Relaxed structures from a DFT study of NH2 adsorbed on Ir(211) precovered with 12.8 F per nm²

They can include metastable forms and reference structures, such as a clean host or a free molecule. Learned potentials proposed many of the starting structures, and made any amorphous part.

A slab (F14H2Ir72N), relaxed in rev-vdW-DF2 with the first 36 atoms held:
89
Lattice="10.5678 0 0 -2.1136 10.3543 0 0 0 25" pbc="T T F"
Ir 9.511 0.863 6
Ir 7.397 2.589 6
Ir 5.284 4.314 6
Ir 3.17 6.04 6
Ir 1.057 7.766 6
Ir -1.057 9.492 6
Ir 3.523 0 6.788
Ir 1.409 1.726 6.788
Ir -0.705 3.451 6.788
Ir 7.75 5.177 6.788
Ir 5.636 6.903 6.788
Ir 3.523 8.629 6.788
Ir 5.988 0.863 7.575
Ir 3.875 2.589 7.575
Ir 1.761 4.314 7.575
Ir -0.352 6.04 7.575
Ir 8.102 7.766 7.575
Ir 5.988 9.492 7.575
Ir 0 0 8.363
Ir 8.454 1.726 8.363
Ir 6.341 3.451 8.363
Ir 4.227 5.177 8.363
Ir 2.114 6.903 8.363
Ir 0 8.629 8.363
Ir 2.466 0.863 9.151
Ir 0.352 2.589 9.151
Ir 8.806 4.314 9.151
Ir 6.693 6.04 9.151
Ir 4.579 7.766 9.151
Ir 2.466 9.492 9.151
Ir 7.045 0 9.938
Ir 4.932 1.726 9.938
Ir 2.818 3.451 9.938
Ir 0.705 5.177 9.938
Ir -1.409 6.903 9.938
Ir 7.045 8.629 9.938
Ir 9.496 0.837 10.733
Ir 7.395 2.559 10.716
Ir 5.279 4.304 10.673
Ir 3.16 6.033 10.68
Ir 1.033 7.761 10.705
Ir -1.079 9.47 10.738
Ir 1.406 1.722 11.504
Ir 9.849 3.447 11.509
Ir 7.725 5.152 11.505
Ir 5.621 6.878 11.502
Ir 3.507 8.611 11.502
Ir 1.403 10.333 11.512
Ir 3.897 2.583 12.282
Ir 1.762 4.337 12.322
Ir -0.379 6.051 12.301
Ir 5.985 9.464 12.34
Ir 6.001 0.853 12.372
Ir 8.079 7.763 12.376
Ir 6.321 3.436 13.022
Ir 4.214 5.158 12.987
Ir 2.099 6.901 13.015
Ir 0.06 0.071 13.066
Ir 8.502 1.775 13.059
Ir 0.037 8.669 13.057
Ir 2.512 0.916 13.782
Ir 0.382 2.64 13.793
Ir 8.786 4.329 13.793
Ir 6.651 5.988 13.807
Ir 4.543 7.71 13.8
Ir 2.487 9.468 13.805
Ir 4.923 1.834 14.593
Ir 2.913 3.588 14.612
Ir 0.767 5.262 14.616
Ir 9.082 6.764 14.62
Ir 6.897 8.48 14.638
Ir 4.88 10.205 14.623
F 8.302 1.406 15.101
F -0.245 8.367 15.113
F 8.22 10.049 15.092
F 8.432 3.887 15.631
F 6.175 5.412 15.596
F 4.088 7.167 15.647
F 2.243 0.589 15.653
F 0.194 2.39 15.698
F 2.15 9.065 15.658
N 2.368 5.101 15.845
H 3.025 5.92 15.857
F 5.949 0.947 16.127
F 3.898 2.732 16.226
F -0.32 5.848 16.246
F 7.952 7.54 16.199
F 5.792 9.285 16.263
H 2.122 4.801 16.801

A slab (F14H2Ir72N), relaxed in rev-vdW-DF2 with the first 36 atoms held:
89
Lattice="10.5678 0 0 -2.1136 10.3543 0 0 0 25" pbc="T T F"
Ir 9.511 0.863 6
Ir 7.397 2.589 6
Ir 5.284 4.314 6
Ir 3.17 6.04 6
Ir 1.057 7.766 6
Ir -1.057 9.492 6
Ir 3.523 0 6.788
Ir 1.409 1.726 6.788
Ir -0.705 3.451 6.788
Ir 7.75 5.177 6.788
Ir 5.636 6.903 6.788
Ir 3.523 8.629 6.788
Ir 5.988 0.863 7.575
Ir 3.875 2.589 7.575
Ir 1.761 4.314 7.575
Ir -0.352 6.04 7.575
Ir 8.102 7.766 7.575
Ir 5.988 9.492 7.575
Ir 0 0 8.363
Ir 8.454 1.726 8.363
Ir 6.341 3.451 8.363
Ir 4.227 5.177 8.363
Ir 2.114 6.903 8.363
Ir 0 8.629 8.363
Ir 2.466 0.863 9.151
Ir 0.352 2.589 9.151
Ir 8.806 4.314 9.151
Ir 6.693 6.04 9.151
Ir 4.579 7.766 9.151
Ir 2.466 9.492 9.151
Ir 7.045 0 9.938
Ir 4.932 1.726 9.938
Ir 2.818 3.451 9.938
Ir 0.705 5.177 9.938
Ir -1.409 6.903 9.938
Ir 7.045 8.629 9.938
Ir 9.496 0.837 10.733
Ir 7.395 2.559 10.716
Ir 5.279 4.304 10.673
Ir 3.16 6.034 10.68
Ir 1.033 7.761 10.705
Ir -1.079 9.47 10.738
Ir 1.406 1.722 11.504
Ir 9.849 3.447 11.509
Ir 7.725 5.152 11.505
Ir 5.621 6.878 11.503
Ir 3.507 8.611 11.502
Ir 1.403 10.333 11.512
Ir 3.897 2.584 12.281
Ir 1.763 4.337 12.322
Ir -0.379 6.051 12.302
Ir 5.985 9.464 12.34
Ir 6.001 0.854 12.373
Ir 8.079 7.763 12.376
Ir 6.321 3.437 13.023
Ir 4.214 5.158 12.987
Ir 2.099 6.902 13.015
Ir 0.06 0.072 13.066
Ir 8.502 1.776 13.059
Ir 0.037 8.67 13.057
Ir 2.512 0.917 13.782
Ir 0.382 2.641 13.793
Ir 8.786 4.329 13.794
Ir 6.651 5.989 13.807
Ir 4.543 7.71 13.8
Ir 2.488 9.469 13.805
Ir 4.922 1.837 14.593
Ir 2.912 3.589 14.613
Ir 0.769 5.261 14.616
Ir 9.082 6.765 14.62
Ir 6.897 8.481 14.637
Ir 4.88 10.205 14.622
F 8.303 1.407 15.102
F -0.245 8.367 15.113
F 8.221 10.049 15.092
F 8.432 3.888 15.632
F 6.175 5.413 15.597
F 4.088 7.168 15.647
F 2.243 0.59 15.653
F 0.197 2.395 15.7
F 2.151 9.064 15.658
N 2.369 5.103 15.846
H 3.029 5.921 15.856
F 5.95 0.948 16.125
F 3.897 2.732 16.226
F -0.321 5.851 16.244
F 7.953 7.54 16.2
F 5.793 9.285 16.263
H 2.125 4.804 16.802

A slab (F14H2Ir72N), relaxed in rev-vdW-DF2 with the first 36 atoms held:
89
Lattice="10.5678 0 0 -2.1136 10.3543 0 0 0 25" pbc="T T F"
Ir 9.511 0.863 6
Ir 7.397 2.589 6
Ir 5.284 4.314 6
Ir 3.17 6.04 6
Ir 1.057 7.766 6
Ir -1.057 9.492 6
Ir 3.523 0 6.788
Ir 1.409 1.726 6.788
Ir -0.705 3.451 6.788
Ir 7.75 5.177 6.788
Ir 5.636 6.903 6.788
Ir 3.523 8.629 6.788
Ir 5.988 0.863 7.575
Ir 3.875 2.589 7.575
Ir 1.761 4.314 7.575
Ir -0.352 6.04 7.575
Ir 8.102 7.766 7.575
Ir 5.988 9.492 7.575
Ir 0 0 8.363
Ir 8.454 1.726 8.363
Ir 6.341 3.451 8.363
Ir 4.227 5.177 8.363
Ir 2.114 6.903 8.363
Ir 0 8.629 8.363
Ir 2.466 0.863 9.151
Ir 0.352 2.589 9.151
Ir 8.806 4.314 9.151
Ir 6.693 6.04 9.151
Ir 4.579 7.766 9.151
Ir 2.466 9.492 9.151
Ir 7.045 0 9.938
Ir 4.932 1.726 9.938
Ir 2.818 3.451 9.938
Ir 0.705 5.177 9.938
Ir -1.409 6.903 9.938
Ir 7.045 8.629 9.938
Ir 9.507 0.851 10.675
Ir 7.385 2.58 10.685
Ir 5.259 4.312 10.704
Ir 3.149 6.021 10.737
Ir 1.045 7.742 10.735
Ir -1.057 9.465 10.711
Ir 1.387 1.706 11.505
Ir 9.843 3.43 11.505
Ir 7.738 5.154 11.504
Ir 5.633 6.883 11.512
Ir 3.515 8.629 11.508
Ir 1.399 10.346 11.514
Ir 3.869 2.587 12.281
Ir -0.362 6.027 12.322
Ir 6.003 9.485 12.286
Ir 5.993 0.887 12.356
Ir 1.734 4.313 12.369
Ir 8.117 7.752 12.357
Ir 8.443 1.705 12.995
Ir 6.323 3.452 13.026
Ir 8.448 10.338 13.022
Ir 4.264 5.222 13.06
Ir 2.166 6.972 13.068
Ir 0.048 8.68 13.058
Ir 2.441 0.885 13.797
Ir 0.288 2.523 13.803
Ir 8.774 4.258 13.805
Ir 6.718 6.015 13.805
Ir 4.62 7.809 13.784
Ir 2.509 9.558 13.807
Ir 7.221 0.049 14.573
Ir 4.889 1.871 14.578
Ir 2.7 3.342 14.65
Ir 9.1 6.764 14.612
Ir 7.073 8.714 14.58
Ir 0.579 4.994 14.69
F 3.96 4.94 15.136
F 1.879 6.599 15.114
F -0.156 8.316 15.102
F 2.094 0.448 15.645
F -0.155 1.961 15.634
F 8.314 3.711 15.604
F 6.373 5.618 15.655
F 4.363 7.502 15.665
F 2.297 9.28 15.697
F 6.44 1.434 15.89
F 8.055 7.821 16.143
N 1.54 3.994 16.177
F 6.096 9.682 16.226
F 3.947 2.431 16.28
F -0.552 5.855 16.26
H 0.963 3.255 16.61
H 2.03 4.602 16.847

A slab (F14H2Ir72N), relaxed in rev-vdW-DF2 with the first 36 atoms held:
89
Lattice="10.5678 0 0 -2.1136 10.3543 0 0 0 25" pbc="T T F"
Ir 9.511 0.863 6
Ir 7.397 2.589 6
Ir 5.284 4.314 6
Ir 3.17 6.04 6
Ir 1.057 7.766 6
Ir -1.057 9.492 6
Ir 3.523 0 6.788
Ir 1.409 1.726 6.788
Ir -0.705 3.451 6.788
Ir 7.75 5.177 6.788
Ir 5.636 6.903 6.788
Ir 3.523 8.629 6.788
Ir 5.988 0.863 7.575
Ir 3.875 2.589 7.575
Ir 1.761 4.314 7.575
Ir -0.352 6.04 7.575
Ir 8.102 7.766 7.575
Ir 5.988 9.492 7.575
Ir 0 0 8.363
Ir 8.454 1.726 8.363
Ir 6.341 3.451 8.363
Ir 4.227 5.177 8.363
Ir 2.114 6.903 8.363
Ir 0 8.629 8.363
Ir 2.466 0.863 9.151
Ir 0.352 2.589 9.151
Ir 8.806 4.314 9.151
Ir 6.693 6.04 9.151
Ir 4.579 7.766 9.151
Ir 2.466 9.492 9.151
Ir 7.045 0 9.938
Ir 4.932 1.726 9.938
Ir 2.818 3.451 9.938
Ir 0.705 5.177 9.938
Ir -1.409 6.903 9.938
Ir 7.045 8.629 9.938
Ir 9.495 0.843 10.737
Ir 7.398 2.563 10.71
Ir 5.281 4.301 10.677
Ir 3.152 6.032 10.689
Ir 1.031 7.762 10.707
Ir -1.075 9.477 10.728
Ir 1.397 1.729 11.51
Ir 9.857 3.446 11.519
Ir 7.724 5.157 11.5
Ir 5.606 6.886 11.501
Ir 3.511 8.609 11.508
Ir 1.398 10.333 11.513
Ir 5.997 0.851 12.344
Ir 3.878 2.597 12.264
Ir -0.372 6.034 12.306
Ir 8.049 7.774 12.312
Ir 5.993 9.478 12.35
Ir 1.764 4.339 12.365
Ir 6.333 3.43 13.02
Ir 4.218 5.162 12.989
Ir 2.088 6.902 13.035
Ir 0.054 0.076 13.065
Ir 8.498 1.776 13.061
Ir 0.022 8.671 13.06
Ir 2.505 0.913 13.785
Ir 0.395 2.662 13.816
Ir 8.781 4.345 13.804
Ir 6.641 5.999 13.797
Ir 4.544 7.723 13.806
Ir 2.467 9.454 13.802
Ir 9.048 6.824 14.542
Ir 4.998 1.761 14.625
Ir 3.017 3.482 14.562
Ir 0.639 5.349 14.622
Ir 6.938 8.45 14.633
Ir 4.798 10.268 14.67
F 8.288 1.428 15.13
F -0.272 8.373 15.13
F 8.218 10.051 15.094
F 8.409 3.92 15.647
F 6.177 5.415 15.583
F 4.102 7.192 15.61
F 2.264 0.624 15.677
F 0.178 2.366 15.701
F 2.101 9.034 15.675
F 2.321 4.934 15.81
N 5.831 0.758 16.167
F 4.095 2.865 16.214
F 7.973 7.477 16.213
F 5.846 9.292 16.21
F -0.042 5.668 16.402
H 5.182 0.087 16.612
H 6.373 1.327 16.832

A slab (F14Ir72), relaxed in rev-vdW-DF2 with the first 36 atoms held:
86
Lattice="10.5678 0 0 -2.1136 10.3543 0 0 0 25" pbc="T T F"
Ir 9.511 0.863 6
Ir 7.397 2.589 6
Ir 5.284 4.314 6
Ir 3.17 6.04 6
Ir 1.057 7.766 6
Ir -1.057 9.492 6
Ir 3.523 0 6.788
Ir 1.409 1.726 6.788
Ir -0.705 3.451 6.788
Ir 7.75 5.177 6.788
Ir 5.636 6.903 6.788
Ir 3.523 8.629 6.788
Ir 5.988 0.863 7.575
Ir 3.875 2.589 7.575
Ir 1.761 4.314 7.575
Ir -0.352 6.04 7.575
Ir 8.102 7.766 7.575
Ir 5.988 9.492 7.575
Ir 0 0 8.363
Ir 8.454 1.726 8.363
Ir 6.341 3.451 8.363
Ir 4.227 5.177 8.363
Ir 2.114 6.903 8.363
Ir 0 8.629 8.363
Ir 2.466 0.863 9.151
Ir 0.352 2.589 9.151
Ir 8.806 4.314 9.151
Ir 6.693 6.04 9.151
Ir 4.579 7.766 9.151
Ir 2.466 9.492 9.151
Ir 7.045 0 9.938
Ir 4.932 1.726 9.938
Ir 2.818 3.451 9.938
Ir 0.705 5.177 9.938
Ir -1.409 6.903 9.938
Ir 7.045 8.629 9.938
Ir 9.496 0.838 10.736
Ir 7.396 2.561 10.715
Ir 5.277 4.306 10.679
Ir 3.161 6.035 10.678
Ir 1.036 7.758 10.71
Ir -1.077 9.472 10.737
Ir 1.407 1.72 11.5
Ir 9.846 3.446 11.507
Ir 7.723 5.158 11.506
Ir 5.617 6.875 11.509
Ir 3.505 8.606 11.508
Ir 1.405 10.329 11.512
Ir 3.904 2.576 12.28
Ir 1.754 4.328 12.283
Ir -0.384 6.049 12.301
Ir 5.981 9.464 12.349
Ir 6.003 0.848 12.365
Ir 8.071 7.767 12.373
Ir 6.329 3.439 13.03
Ir 4.204 5.154 13.002
Ir 2.097 6.888 13.034
Ir 0.056 0.072 13.064
Ir 8.503 1.772 13.057
Ir 0.037 8.675 13.063
Ir 2.516 0.916 13.79
Ir 0.402 2.664 13.786
Ir 8.785 4.334 13.802
Ir 6.655 5.991 13.812
Ir 4.534 7.699 13.811
Ir 2.485 9.47 13.809
Ir 2.839 3.598 14.544
Ir 4.943 1.838 14.587
Ir 0.822 5.217 14.564
Ir 9.093 6.776 14.612
Ir 6.888 8.483 14.646
Ir 4.87 10.202 14.633
F 8.284 1.419 15.101
F -0.254 8.384 15.113
F 8.214 10.057 15.088
F 6.207 5.422 15.601
F 4.058 7.129 15.594
F 2.276 0.63 15.673
F 0.185 2.378 15.678
F 8.47 3.916 15.651
F 2.14 9.073 15.654
F 5.902 0.918 16.148
F 3.992 2.995 16.128
F -0.096 5.891 16.202
F 7.963 7.536 16.199
F 5.789 9.283 16.267
